Relaxed structures from a DFT study of an As dangling bond (backed by two Ga and one Al) near the interface of Al2O3 on As-terminated GaAs(001)

They can include metastable forms and reference structures, such as a clean host or a free molecule. Learned potentials proposed many of the starting structures, and made any amorphous part.

A reaction's end (Al56As56FGa48H5O78), relaxed in r2SCAN:
244
Lattice="11.3358 0 0 0 11.3358 0 -0.0883 -0.3394 31.3893" pbc="T T T"
As 9.341 3.468 0.345
As 3.595 3.577 0.292
As 1.061 6.557 0.261
As 0.772 0.455 0.372
As 7.319 7.374 0.426
H 11.323 5.546 0.577
As 10.24 10.047 0.566
As 4.744 10.205 0.753
As 6.471 0.613 0.956
Ga 8.37 5.444 1.572
Ga 2.623 5.311 1.705
Ga 11.049 2.503 1.804
Ga 5.292 2.704 1.804
Ga 11.307 8.1 1.811
Ga 5.691 8.208 1.949
Ga 2.652 11.077 1.901
Ga 8.462 10.919 2.098
As 6.952 3.998 3.101
As 4.094 6.757 3.139
As 1.242 3.887 3.191
As 9.774 6.752 3.183
As 4.033 1.193 3.324
As 1.356 9.521 3.271
As 9.8 1.123 3.38
As 7.016 9.552 3.49
Ga 8.31 2.595 4.65
Ga 11.182 5.326 4.603
Ga 5.531 5.362 4.576
Ga 2.625 2.566 4.727
Ga 2.749 8.108 4.678
Ga 11.259 10.97 4.689
Ga 5.515 11.068 4.708
Ga 8.451 8.093 4.764
As 1.289 1.075 6.118
As 6.955 1.14 6.086
As 9.777 3.947 6.072
As 4.126 3.97 6.058
As 1.295 6.709 6.056
As 6.948 6.709 6.09
As 4.127 9.586 6.079
As 9.847 9.571 6.112
Ga 11.191 2.503 7.491
Ga 5.535 2.55 7.486
Ga 2.721 5.348 7.508
Ga 8.375 5.329 7.518
Ga 11.26 8.145 7.496
Ga 5.565 8.182 7.486
Ga 2.728 11 7.52
Ga 8.398 11.021 7.478
As 4.158 1.104 8.9
As 9.803 1.085 8.919
As 1.301 3.907 8.9
As 6.965 3.918 8.925
As 4.147 6.776 8.908
As 9.818 6.754 8.897
As 1.322 9.559 8.915
As 6.992 9.594 8.895
Ga 2.737 2.505 10.323
Ga 8.388 2.503 10.335
Ga 11.223 5.328 10.312
Ga 5.576 5.371 10.319
Ga 2.742 8.173 10.348
Ga 8.412 8.17 10.315
Ga 5.598 11.038 10.312
Ga 11.228 10.969 10.311
As 1.328 1.044 11.694
As 4.168 3.955 11.715
As 9.775 3.956 11.733
As 1.324 6.716 11.731
As 7.018 6.752 11.749
As 4.178 9.623 11.71
As 9.808 9.569 11.749
As 7.023 1.078 11.771
Ga 11.196 2.463 13.024
Ga 5.631 2.584 13.115
Ga 11.209 8.098 13.125
Ga 5.625 8.234 13.097
Ga 2.75 5.326 13.177
Ga 2.78 11.022 13.157
Ga 8.438 10.988 13.225
Ga 8.389 5.345 13.256
As 1.314 3.775 14.439
As 9.906 1.097 14.545
As 4.212 1.204 14.494
As 4.242 6.822 14.515
As 1.336 9.502 14.469
As 6.992 9.548 14.627
As 6.985 3.898 14.693
As 9.862 6.734 14.671
Ga 11.189 5.042 15.905
Ga 2.786 8.19 15.932
Ga 0.073 10.987 15.907
Ga 5.625 11.148 15.906
Ga 2.754 2.509 16.001
Ga 5.447 5.32 16.036
Ga 8.496 2.44 16.08
Ga 8.506 8.23 16.126
As 1.869 6.078 17.018
As 9.546 10.153 17.145
As 3.676 10.208 17.151
As 1.82 0.616 17.403
As 3.654 4.359 17.447
As 7.018 1.029 17.541
As 10.114 3.572 17.491
As 7.053 6.672 17.494
H 5.92 2.113 17.728
H 1.365 6.301 18.429
Al 8.717 5.206 18.585
Al 10.07 9.84 19.399
Al 4.276 10.258 19.488
O 9.78 6.107 19.663
Al 6.434 7.393 19.708
O 10.943 8.327 19.925
O 5.107 8.729 19.991
O 5.342 0.282 20.08
O 8.441 10.134 20.106
O 2.77 1.99 20.242
O 8.22 4.348 20.154
O 2.281 7.488 20.203
O 2.612 10.308 20.161
Al 7.303 0.13 20.274
Al 1.518 0.569 20.386
O 5.527 3.245 20.402
O 5.173 6.253 20.434
Al 1.234 9.067 20.365
O 0.101 10.649 20.392
O 8.297 1.603 20.545
Al 4.485 1.796 20.553
O 0.301 1.962 20.603
O 0.401 4.628 20.6
Al 3.984 7.546 20.679
Al 7.291 3.07 20.812
O 2.892 4.681 20.797
Al 1.595 5.908 20.762
O 7.791 7.742 20.764
Al 1.58 3.268 20.925
Al 9.933 4.757 20.908
Al 9.637 7.417 20.89
Al 4.644 4.694 21.117
Al 10.024 1.663 21.278
Al 7.916 9.238 21.836
O 9.74 3.273 22.061
O 9.784 6.059 22.148
O 9.651 8.896 22.114
O 1.113 9.045 22.14
O 7.241 10.922 22.098
O 1.834 0.616 22.257
O 4.455 1.702 22.324
O 3.815 7.715 22.412
Al 10.981 10.109 22.353
O 10.18 0.387 22.47
O 1.381 6.367 22.482
O 7.069 2.913 22.588
O 4.921 4.516 22.83
O 1.537 3.452 22.876
O 4.198 10.238 22.931
Al 3.466 0.387 22.994
Al 2.124 7.909 22.993
O 6.728 8.516 23.131
Al 4.99 8.8 23.241
Al 5.504 2.611 23.426
Al 8.623 3.081 23.428
Al 1.418 1.8 23.538
Al 7.561 0.23 23.725
Al 1.38 5.073 23.692
Al 9.592 5.951 23.877
O 8.694 1.547 24.209
O 11.251 10.302 24.154
O 6.062 0.938 24.345
O 8.568 4.526 24.388
O 8.796 7.403 24.427
Al 10.097 0.388 24.48
O 2.813 1.135 24.472
O 2.869 5.615 24.533
O 8.699 10.409 24.524
O 0.035 1.752 24.56
Al 4.699 5.056 24.561
O 11.166 5.432 24.621
O 2.118 8.469 24.653
Al 6.799 7.667 24.789
O 5.027 3.319 24.938
O 4.976 8.235 24.912
O 6.354 5.935 25.003
Al 9.162 8.891 25.322
Al 0.83 9.505 25.369
Al 3.544 9.004 25.785
Al 7.59 4.948 25.881
O 4.309 10.599 25.939
Al 5.669 0.373 25.979
Al 2.916 0.535 26.154
O 7.603 8.54 26.225
Al 0.049 1.933 26.329
Al 2.844 6.049 26.311
O 10.784 8.734 26.26
O 10.349 0.474 26.444
O 1.964 10.342 26.361
O 4.242 5.043 26.474
Al 10.875 5.192 26.46
Al 4.828 3.394 26.713
O 9.024 5.692 26.664
O 4.522 1.525 26.834
O 1.766 1.843 26.799
O 10.68 3.462 26.76
O 7.039 0.063 26.917
O 1.279 5.573 26.869
O 6.645 3.832 26.964
O 3.24 7.688 26.955
Al 7.715 8.372 27.95
Al 11.15 8.668 28.076
Al 10.334 0.293 28.215
O 3.78 3.143 28.434
O 10.712 5.432 28.363
O 7.365 6.725 28.431
Al 1.846 2.38 28.524
O 9.426 8.622 28.545
Al 6.979 0.114 28.632
O 11.155 1.793 28.614
Al 10.578 3.542 28.634
Al 8.955 5.765 28.576
O 1.081 7.589 28.631
O 0.214 10.337 28.644
Al 4.502 1.395 28.737
Al 6.957 3.556 28.72
Al 2.995 7.703 28.747
O 8.679 3.953 28.815
Al 1.136 5.696 28.787
O 5.174 -0.244 28.997
O 6.303 1.929 28.981
O 8.829 0.014 29.099
O 2.695 0.887 29.078
O 1.073 3.856 29.075
O 2.964 5.882 29.091
O 7.137 9.526 29.195
O 4.84 7.804 29.301
O 5.753 4.817 29.406
O 2.935 9.433 29.371
Al 3.986 4.482 29.648
Al 1.753 10.757 29.556
Al 6.121 6.573 29.721
Al 4.744 9.554 29.75
Al 8.825 9.71 29.905
F 9.281 6.334 30.145
H 10.301 3.809 30.831
H 6.764 0.437 30.89

A reaction's end (Al56As56FGa48H5O78), relaxed in r2SCAN:
244
Lattice="11.3358 0 0 0 11.3358 0 -0.0883 -0.3394 31.3893" pbc="T T T"
As 9.58 3.423 0.02
As 3.606 3.585 0.294
As 7.533 7.324 0.306
As 0.882 0.396 0.376
As 1.949 7.298 0.525
As 10.337 10.021 0.564
As 4.859 10.174 0.736
As 6.577 0.625 0.913
H 11.202 5.137 0.899
Ga 8.559 5.281 1.375
H 0.248 5.524 1.412
Ga 11.168 2.516 1.603
Ga 5.38 2.713 1.757
Ga 2.821 5.343 1.788
Ga 0.113 8.165 1.924
Ga 5.926 8.224 1.889
Ga 2.772 11.049 1.896
Ga 8.597 10.98 2.083
As 7.078 4.004 3.019
As 1.343 3.886 3.15
As 9.869 6.706 3.1
As 4.316 6.814 3.15
As 4.145 1.199 3.292
As 9.958 1.195 3.31
As 1.481 9.587 3.362
As 7.174 9.582 3.458
Ga 8.432 2.61 4.587
Ga 11.298 5.329 4.566
Ga 5.709 5.362 4.561
Ga 2.741 2.587 4.689
Ga 2.903 8.131 4.691
Ga 8.591 8.089 4.712
Ga 0.015 11.053 4.705
Ga 5.633 11.079 4.675
As 7.076 1.158 6.043
As 4.251 3.987 6.021
As 9.878 3.965 6.042
As 1.414 6.715 6.023
As 1.408 1.123 6.121
As 7.086 6.732 6.074
As 4.257 9.617 6.081
As 9.959 9.585 6.081
Ga 8.497 11.028 7.449
Ga 11.287 2.533 7.479
Ga 5.645 2.558 7.453
Ga 8.489 5.34 7.505
Ga 2.831 5.353 7.48
Ga 0.04 8.159 7.465
Ga 5.681 8.193 7.474
Ga 2.832 11.022 7.511
As 4.261 1.126 8.885
As 9.895 1.098 8.894
As 1.399 3.929 8.886
As 7.061 3.931 8.902
As 4.245 6.788 8.886
As 9.925 6.773 8.878
As 1.418 9.576 8.895
As 7.092 9.612 8.883
Ga 2.823 2.517 10.308
Ga 8.472 2.51 10.316
Ga -0.023 5.342 10.3
Ga 5.661 5.375 10.302
Ga 2.829 8.181 10.329
Ga 8.505 8.179 10.298
Ga -0.025 10.979 10.292
Ga 5.684 11.049 10.299
As 1.403 1.057 11.677
As 4.244 3.968 11.704
As 9.853 3.967 11.716
As 1.401 6.733 11.721
As 7.098 6.763 11.73
As 4.254 9.634 11.693
As 9.884 9.584 11.737
As 7.1 1.092 11.759
Ga 11.261 2.466 13.013
Ga 5.696 2.588 13.107
Ga 11.271 8.105 13.116
Ga 5.693 8.237 13.079
Ga 2.842 11.026 13.14
Ga 2.813 5.332 13.167
Ga 8.457 5.349 13.243
Ga 8.502 10.996 13.216
As 1.366 3.786 14.433
As 9.962 1.107 14.541
As 4.266 1.209 14.482
As 4.3 6.832 14.498
As 1.39 9.512 14.457
As 7.043 9.558 14.616
As 7.043 3.909 14.683
As 9.913 6.746 14.667
Ga 11.232 5.05 15.902
Ga 2.837 8.194 15.915
Ga 0.119 10.989 15.903
Ga 5.665 11.15 15.9
Ga 2.802 2.511 15.99
Ga 5.493 5.327 16.023
Ga 8.539 2.444 16.078
Ga 8.541 8.238 16.124
As 1.92 6.083 17.002
As 3.709 10.211 17.149
As 9.585 10.158 17.143
As 1.857 0.624 17.393
As 3.702 4.362 17.435
As 7.043 1.035 17.538
As 10.134 3.597 17.495
As 7.054 6.696 17.501
H 5.946 2.121 17.71
H 1.435 6.32 18.416
Al 8.697 5.207 18.582
Al 10.033 9.83 19.41
Al 4.237 10.249 19.499
O 9.732 6.105 19.688
Al 6.391 7.384 19.722
O 10.896 8.319 19.955
O 5.06 8.719 20.016
O 5.306 0.277 20.084
O 8.177 4.328 20.139
O 8.399 10.118 20.11
O 2.23 7.481 20.232
O 2.568 10.3 20.167
Al 7.263 0.114 20.281
O 2.719 1.979 20.257
Al 1.471 0.561 20.4
O 5.468 3.234 20.404
O 5.124 6.244 20.446
Al 1.187 9.061 20.39
O 0.056 10.642 20.409
O 8.251 1.59 20.548
Al 4.434 1.781 20.563
O 0.251 1.952 20.595
O 0.346 4.62 20.614
Al 3.936 7.537 20.706
Al 7.235 3.055 20.795
O 2.833 4.674 20.8
Al 1.537 5.901 20.782
O 7.74 7.731 20.792
Al 1.525 3.257 20.932
Al 9.879 4.748 20.918
Al 9.589 7.41 20.918
Al 4.584 4.683 21.119
Al 9.977 1.648 21.272
Al 7.864 9.225 21.858
O 9.687 3.256 22.055
O 9.601 8.894 22.143
O 7.196 10.91 22.107
O 9.73 6.043 22.169
O 1.063 9.042 22.167
O 1.762 0.607 22.272
O 4.388 1.684 22.334
O 3.758 7.698 22.442
Al 10.932 10.114 22.377
O 10.134 0.392 22.486
O 1.309 6.356 22.503
O 6.997 2.883 22.572
O 4.838 4.507 22.836
O 1.469 3.433 22.881
O 4.136 10.23 22.931
Al 3.394 0.376 23.01
Al 2.064 7.894 23.019
O 6.67 8.515 23.158
Al 4.929 8.797 23.264
Al 5.434 2.599 23.429
Al 8.556 3.044 23.399
Al 1.335 1.787 23.56
Al 7.497 0.213 23.74
Al 1.29 5.048 23.701
Al 9.516 5.919 23.895
O 8.623 1.534 24.221
O 11.199 10.32 24.18
O 8.461 4.495 24.336
O 5.999 0.923 24.358
O 8.73 7.382 24.442
Al 10.034 0.394 24.517
O 2.733 1.118 24.486
O 8.642 10.4 24.545
O -0.048 1.785 24.596
Al 4.584 5.045 24.57
O 11.077 5.356 24.646
O 2.753 5.601 24.569
O 2.052 8.466 24.675
Al 6.73 7.652 24.809
O 4.942 3.309 24.936
O 4.919 8.23 24.935
O 6.26 5.92 24.996
Al 9.102 8.876 25.327
Al 0.769 9.506 25.393
Al 7.465 4.866 25.803
Al 3.48 8.984 25.814
O 4.238 10.582 25.946
Al 5.602 0.352 25.993
Al 2.843 0.531 26.173
O 7.558 8.51 26.256
O 10.711 8.736 26.277
Al -0.038 1.965 26.374
Al 2.729 6.027 26.365
O 1.894 10.34 26.392
O 10.286 0.49 26.486
O 4.138 5.026 26.472
Al 10.797 5.112 26.494
O 8.938 5.603 26.563
Al 4.715 3.374 26.714
O 4.446 1.504 26.827
O 1.691 1.856 26.802
O 6.978 0.046 26.931
O 10.578 3.441 26.938
O 6.537 3.817 26.95
O 1.137 5.586 26.927
O 3.169 7.666 26.974
Al 7.694 8.399 27.984
Al 11.102 8.67 28.093
Al 10.31 0.288 28.256
Al 8.799 5.647 28.337
O 3.76 3.145 28.421
Al 1.697 2.342 28.545
O 10.526 5.512 28.532
O 7.402 6.734 28.485
Al 6.933 0.125 28.649
O 1.034 7.615 28.642
O 9.392 8.594 28.613
Al 4.435 1.389 28.732
O 11.181 1.745 28.701
Al 6.798 3.564 28.723
O 0.18 10.326 28.657
Al 2.941 7.698 28.78
O 8.471 4.017 28.858
Al 1.021 5.717 28.852
O 5.133 -0.242 28.996
O 6.228 1.923 28.985
Al 10.51 3.509 29.013
O 8.794 -0.007 29.116
O 2.648 0.893 29.066
O 1.026 3.872 29.09
O 2.883 5.877 29.066
O 7.094 9.525 29.227
O 4.83 7.784 29.293
O 2.942 9.444 29.33
O 5.656 4.856 29.393
Al 1.741 10.737 29.537
Al 3.895 4.489 29.62
Al 6.091 6.569 29.741
Al 4.74 9.541 29.731
Al 8.789 9.705 29.964
F 0.721 6.012 30.642
H 6.87 0.447 30.847

A reaction's end (Al56As56FGa48H5O78), relaxed in r2SCAN:
244
Lattice="11.3358 0 0 0 11.3358 0 -0.0883 -0.3394 31.3893" pbc="T T T"
As 9.581 3.414 0.035
F 3.198 8.084 0.089
As 3.653 3.506 0.261
As 0.949 6.374 0.27
As 7.544 7.296 0.308
As 0.887 0.393 0.371
As 10.334 10.018 0.549
H 11.229 5.359 0.637
As 4.918 10.209 0.715
As 6.61 0.63 0.921
H 3.365 7.569 0.87
Ga 8.56 5.256 1.395
Ga 11.139 2.487 1.611
Ga 2.628 5.19 1.679
Ga 5.388 2.676 1.769
Ga 0.021 8.041 1.791
Ga 5.933 8.218 1.871
Ga 2.783 11.012 1.869
Ga 8.59 10.944 2.08
As 7.069 3.971 3.015
As 4.21 6.748 3.005
As 9.824 6.671 3.123
As 1.28 3.811 3.174
As 1.441 9.472 3.221
As 4.124 1.163 3.287
As 9.94 1.153 3.309
As 7.156 9.552 3.465
Ga 5.639 5.328 4.484
Ga 8.409 2.567 4.587
Ga 11.257 5.295 4.566
Ga 2.856 8.071 4.607
Ga 0.01 10.955 4.629
Ga 2.707 2.527 4.693
Ga 8.545 8.037 4.724
Ga 5.6 11.04 4.67
As 7.047 1.118 6.035
As 9.848 3.923 6.039
As 4.215 3.956 5.992
As 1.39 6.681 5.999
As 7.009 6.685 6.042
As 4.206 9.555 6.034
As 1.368 1.042 6.087
As 9.938 9.542 6.058
Ga 5.616 2.53 7.433
Ga 0.015 8.121 7.447
Ga 8.478 10.988 7.431
Ga 11.262 2.474 7.454
Ga 2.802 5.319 7.461
Ga 8.439 5.304 7.478
Ga 5.632 8.155 7.451
Ga 2.803 10.968 7.485
As 4.23 1.087 8.856
As 9.869 1.059 8.884
As 1.372 3.885 8.859
As 7.028 3.896 8.891
As 9.888 6.737 8.85
As 4.211 6.752 8.877
As 1.391 9.535 8.886
As 7.06 9.573 8.856
Ga 2.799 2.481 10.288
Ga 8.448 2.478 10.303
Ga 5.634 5.346 10.293
Ga 11.283 5.305 10.273
Ga 2.802 8.147 10.322
Ga 8.478 8.148 10.279
Ga 11.289 10.945 10.283
Ga 5.661 11.018 10.277
As 1.382 1.027 11.667
As 7.075 1.061 11.745
As 4.218 3.935 11.691
As 9.831 3.937 11.703
As 1.371 6.697 11.706
As 7.075 6.735 11.72
As 4.234 9.605 11.68
As 9.859 9.552 11.726
Ga 11.243 2.441 13.004
Ga 5.677 2.562 13.096
Ga 11.252 8.078 13.106
Ga 5.676 8.215 13.072
Ga 2.826 11 13.131
Ga 2.791 5.305 13.155
Ga 8.439 5.325 13.232
Ga 8.482 10.971 13.207
As 1.347 3.763 14.427
As 9.943 1.084 14.535
As 4.25 1.184 14.476
As 4.282 6.808 14.49
As 1.373 9.488 14.451
As 7.027 9.536 14.612
As 7.026 3.886 14.675
As 9.895 6.723 14.66
Ga 11.219 5.031 15.899
Ga 2.824 8.175 15.912
Ga 0.106 10.97 15.897
Ga 5.652 11.132 15.9
Ga 2.788 2.49 15.982
Ga 5.48 5.308 16.018
Ga 8.526 2.428 16.075
Ga 8.529 8.219 16.121
As 1.91 6.063 17.003
As 9.577 10.137 17.144
As 3.697 10.195 17.152
As 1.845 0.608 17.39
As 3.69 4.34 17.43
As 7.033 1.021 17.538
As 10.12 3.584 17.495
As 7.046 6.683 17.503
H 5.936 2.108 17.709
H 1.428 6.299 18.42
Al 8.7 5.207 18.59
Al 10.042 9.836 19.414
Al 4.245 10.258 19.501
O 9.74 6.11 19.69
Al 6.4 7.392 19.725
O 10.906 8.325 19.962
O 5.073 8.73 20.02
O 5.313 0.286 20.093
O 8.412 10.13 20.121
O 8.189 4.336 20.153
O 2.243 7.491 20.235
O 2.579 10.309 20.177
Al 7.271 0.123 20.29
O 2.729 1.984 20.262
Al 1.481 0.567 20.411
O 5.48 3.246 20.419
Al 1.197 9.07 20.396
O 0.066 10.65 20.413
O 5.133 6.255 20.453
O 8.257 1.599 20.562
Al 4.445 1.792 20.573
O 0.262 1.959 20.607
O 0.359 4.629 20.62
Al 3.949 7.551 20.713
Al 7.246 3.066 20.813
O 2.847 4.681 20.805
Al 1.552 5.91 20.785
O 7.75 7.741 20.795
Al 1.538 3.265 20.938
Al 9.892 4.756 20.924
Al 9.599 7.417 20.92
Al 4.597 4.696 21.133
Al 9.987 1.657 21.285
Al 7.877 9.234 21.865
O 9.699 3.266 22.067
O 7.209 10.918 22.119
O 9.747 6.053 22.175
O 9.612 8.9 22.151
O 1.073 9.051 22.173
O 1.778 0.615 22.283
O 4.402 1.7 22.345
O 3.772 7.713 22.448
Al 10.941 10.119 22.389
O 10.149 0.4 22.498
O 1.332 6.365 22.508
O 7.012 2.908 22.592
O 1.488 3.442 22.886
O 4.851 4.534 22.851
O 4.157 10.243 22.945
Al 3.412 0.387 23.02
Al 2.078 7.908 23.027
O 6.687 8.522 23.171
Al 4.944 8.806 23.277
Al 5.449 2.61 23.445
Al 8.573 3.061 23.417
Al 1.353 1.798 23.569
Al 1.317 5.057 23.704
Al 7.516 0.223 23.752
Al 9.547 5.935 23.902
O 8.642 1.547 24.231
O 11.211 10.326 24.194
O 6.016 0.941 24.364
O 8.499 4.511 24.364
Al 10.053 0.408 24.532
O 2.751 1.13 24.496
O 8.762 7.393 24.459
O -0.029 1.802 24.605
Al 4.606 5.065 24.587
O 2.764 5.61 24.59
O 8.662 10.412 24.56
O 11.11 5.369 24.654
O 2.07 8.481 24.682
Al 6.749 7.667 24.824
O 4.952 3.326 24.947
O 4.932 8.237 24.949
O 6.293 5.935 25.018
Al 9.129 8.888 25.343
Al 0.788 9.519 25.407
Al 7.507 4.894 25.833
Al 3.494 9.001 25.828
Al 5.621 0.37 26
O 4.261 10.596 25.957
Al 2.866 0.549 26.186
O 7.58 8.523 26.267
O 10.742 8.741 26.299
Al -0.012 1.987 26.386
Al 2.737 6.039 26.384
O 1.919 10.354 26.4
O 10.314 0.511 26.495
O 4.157 5.049 26.489
Al 10.834 5.126 26.495
O 8.996 5.624 26.602
Al 4.735 3.394 26.724
O 4.469 1.523 26.835
O 1.716 1.879 26.811
O 7.007 0.071 26.924
O 10.619 3.466 26.96
O 6.563 3.837 26.957
O 1.147 5.618 26.977
O 3.163 7.683 26.987
Al 7.716 8.405 27.993
Al 11.13 8.673 28.122
Al 10.344 0.308 28.264
O 3.768 3.161 28.421
Al 8.841 5.659 28.38
O 7.432 6.738 28.49
Al 6.959 0.151 28.64
Al 1.732 2.362 28.558
O 10.556 5.513 28.649
O 9.414 8.604 28.621
Al 4.456 1.406 28.743
O 11.213 1.765 28.715
Al 6.823 3.579 28.73
O 1.051 7.619 28.729
O 0.207 10.336 28.66
Al 2.98 7.708 28.797
O 8.493 4.023 28.87
Al 1.05 5.736 28.934
O 5.164 -0.224 28.983
O 6.25 1.941 28.988
O 8.817 0.018 29.108
O 2.673 0.897 29.058
Al 10.541 3.525 29.058
O 1.063 3.887 29.144
O 2.915 5.896 29.108
O 4.88 7.805 29.249
O 7.119 9.543 29.227
O 2.978 9.456 29.332
O 5.673 4.864 29.394
Al 1.772 10.744 29.537
Al 3.916 4.491 29.637
Al 6.112 6.576 29.731
Al 4.789 9.556 29.715
Al 8.811 9.735 29.955
H 6.903 0.481 30.859

A reaction's end (Al56As56FGa48H5O78), relaxed in r2SCAN:
244
Lattice="11.3358 0 0 0 11.3358 0 -0.0883 -0.3394 31.3893" pbc="T T T"
H 2.716 8.426 0.033
As 3.7 3.519 0.242
As 10.405 4.296 0.219
As 0.772 6.108 0.232
H 3.023 7.762 0.185
As 0.862 0.401 0.366
As 7.548 7.382 0.361
As 10.298 9.989 0.499
As 4.846 10.171 0.719
As 6.545 0.576 0.985
Ga 8.547 5.445 1.558
Ga 11.304 2.52 1.707
Ga 2.62 5.163 1.672
Ga 11.3 7.924 1.746
Ga 5.361 2.664 1.801
Ga 5.848 8.193 1.881
Ga 2.748 11.009 1.883
Ga 8.571 10.882 2.076
As 7.083 3.959 3.01
As 4.177 6.711 3.006
As 9.911 1.169 3.245
As 1.408 9.409 3.167
As 4.108 1.141 3.32
As 1.369 3.812 3.278
As 9.826 6.713 3.258
As 7.118 9.525 3.474
Ga 5.626 5.334 4.477
Ga 8.417 2.566 4.594
Ga 11.278 5.277 4.624
Ga 2.844 8.051 4.596
Ga 0.004 10.945 4.571
Ga 5.6 11.028 4.689
Ga 2.754 2.498 4.778
Ga 8.513 8.083 4.801
As 7.056 1.111 6.041
As 4.258 3.947 6.029
As 1.404 6.679 6.027
As 4.195 9.534 6.032
As 1.354 1.004 6.085
As 9.854 3.898 6.061
As 7.002 6.663 6.062
As 9.948 9.575 6.072
Ga 11.267 2.443 7.47
Ga 5.641 2.514 7.463
Ga 2.819 5.307 7.481
Ga 8.442 5.287 7.495
Ga 0.017 8.123 7.456
Ga 5.622 8.137 7.462
Ga 2.798 10.94 7.492
Ga 8.484 10.995 7.454
As 9.877 1.046 8.911
As 4.235 1.062 8.856
As 1.384 3.861 8.861
As 7.047 3.879 8.917
As 4.22 6.735 8.899
As 9.895 6.725 8.852
As 1.398 9.517 8.904
As 7.064 9.556 8.854
Ga 2.811 2.458 10.295
Ga 8.463 2.463 10.331
Ga 5.647 5.328 10.31
Ga 11.294 5.287 10.275
Ga 2.809 8.127 10.342
Ga 8.483 8.131 10.284
Ga 11.298 10.924 10.302
Ga 5.666 10.996 10.283
As 1.397 1.005 11.675
As 4.231 3.91 11.697
As 9.849 3.922 11.715
As 1.383 6.67 11.714
As 7.089 6.716 11.729
As 9.868 9.526 11.732
As 4.247 9.584 11.691
As 7.085 1.034 11.752
Ga 11.259 2.418 13.013
Ga 5.69 2.536 13.103
Ga 11.264 8.051 13.114
Ga 5.691 8.194 13.084
Ga 2.841 10.979 13.143
Ga 2.807 5.279 13.163
Ga 8.454 5.306 13.243
Ga 8.493 10.943 13.215
As 1.367 3.735 14.43
As 9.959 1.054 14.535
As 4.269 1.159 14.482
As 4.3 6.78 14.495
As 1.389 9.461 14.453
As 7.045 9.508 14.624
As 7.043 3.859 14.675
As 9.912 6.697 14.668
Ga 11.238 5.001 15.9
Ga 2.841 8.148 15.916
Ga 0.124 10.942 15.904
Ga 5.672 11.107 15.908
Ga 2.804 2.461 15.989
Ga 5.501 5.28 16.025
Ga 8.545 2.397 16.074
Ga 8.551 8.191 16.135
As 1.924 6.038 17
As 9.598 10.109 17.154
As 3.716 10.167 17.152
As 1.865 0.58 17.392
As 3.706 4.315 17.433
As 7.053 1 17.541
As 10.153 3.538 17.487
As 7.082 6.631 17.504
H 5.956 2.087 17.707
H 1.438 6.277 18.412
Al 8.738 5.15 18.598
Al 10.071 9.793 19.425
Al 4.27 10.213 19.503
O 9.783 6.049 19.692
Al 6.422 7.343 19.718
O 10.93 8.275 19.954
O 5.095 8.681 20.006
O 5.342 0.237 20.095
O 8.433 10.083 20.117
O 8.233 4.278 20.158
O 2.265 7.432 20.225
O 2.608 10.254 20.186
Al 7.3 0.079 20.3
O 2.763 1.922 20.285
O 5.524 3.192 20.422
O 5.157 6.207 20.446
Al 1.22 9.016 20.398
O 0.102 10.596 20.411
Al 1.515 0.505 20.458
O 8.3 1.544 20.581
Al 4.482 1.743 20.588
O 0.298 1.896 20.645
O 0.398 4.565 20.623
Al 3.97 7.503 20.702
Al 7.292 3.015 20.831
O 2.884 4.62 20.819
Al 1.587 5.849 20.788
O 7.779 7.687 20.776
Al 9.933 4.698 20.938
Al 9.625 7.36 20.914
Al 1.572 3.206 20.962
Al 4.637 4.644 21.132
Al 10.024 1.591 21.326
Al 7.895 9.183 21.853
O 9.74 3.211 22.086
O 9.627 8.835 22.132
O 7.226 10.874 22.113
O 9.785 6.004 22.176
O 1.1 8.992 22.178
O 1.826 0.561 22.32
O 4.456 1.664 22.36
O 3.794 7.68 22.433
Al 10.958 10.017 22.425
O 10.2 0.308 22.52
O 1.365 6.31 22.502
O 7.062 2.877 22.606
O 4.913 4.478 22.845
O 1.519 3.388 22.911
Al 2.106 7.848 23.037
O 4.176 10.207 22.979
Al 3.465 0.365 23.055
O 6.703 8.475 23.134
Al 4.966 8.764 23.264
Al 8.617 3.033 23.448
Al 5.498 2.596 23.455
Al 1.39 1.745 23.598
Al 7.524 0.183 23.747
Al 1.38 5.015 23.713
Al 9.612 5.915 23.912
O 8.674 1.493 24.215
O 11.158 10.144 24.248
O 6.044 0.902 24.392
O 8.578 4.486 24.393
O 8.811 7.376 24.444
Al 10.052 0.307 24.522
O 2.808 1.124 24.524
O 2.86 5.58 24.539
O 8.648 10.363 24.545
O -0.001 1.659 24.61
Al 4.708 5.05 24.577
O 11.179 5.348 24.654
O 2.084 8.387 24.7
Al 6.793 7.664 24.799
O 4.956 8.217 24.934
O 5.069 3.318 24.97
O 6.375 5.93 24.983
Al 9.19 8.857 25.349
Al 0.79 9.385 25.475
Al 3.519 8.996 25.818
Al 7.611 4.95 25.856
Al 5.653 0.369 26.043
O 4.313 10.576 26.017
Al 2.897 0.509 26.204
O 7.579 8.552 26.205
Al 2.843 6.049 26.314
Al -0.057 1.851 26.385
O 10.761 8.601 26.372
O 1.972 10.288 26.352
O 10.256 0.394 26.487
O 4.273 5.084 26.453
Al 10.915 5.088 26.5
O 9.076 5.685 26.623
Al 4.846 3.429 26.745
O 1.667 1.744 26.844
O 4.495 1.535 26.856
O 10.612 3.385 26.855
O 1.297 5.53 26.91
O 7.015 0.067 27.019
O 6.676 3.897 26.976
O 3.238 7.672 26.982
Al 7.685 8.673 27.932
Al 10.184 0.103 28.255
Al 11.02 8.597 28.268
O 9.292 9.464 28.323
O 3.975 3.261 28.41
O 10.736 5.33 28.42
Al 9.034 5.91 28.431
O 7.524 6.958 28.466
Al 1.537 2.187 28.577
Al 6.933 0.407 28.706
O 11.057 1.688 28.675
Al 6.932 3.73 28.743
O 1.119 7.583 28.713
O 0.258 10.299 28.703
Al 4.446 1.53 28.772
Al 10.534 3.533 28.837
Al 1.163 5.657 28.827
Al 3.01 7.726 28.775
O 6.313 2.102 29.023
O 8.609 4.2 28.96
O 5.176 -0.062 29.094
O 2.668 0.924 29.101
O 1.107 3.776 29.086
F 9.915 7.375 29.132
O 2.975 5.903 29.164
O 8.679 0.325 29.319
O 4.899 7.839 29.28
O 3.051 9.48 29.328
O 6.982 9.592 29.326
O 5.789 4.988 29.422
Al 1.807 10.72 29.529
Al 4.044 4.545 29.639
Al 6.225 6.702 29.689
Al 4.906 9.617 29.687
Al 8.645 9.982 30
H 6.789 0.496 30.927
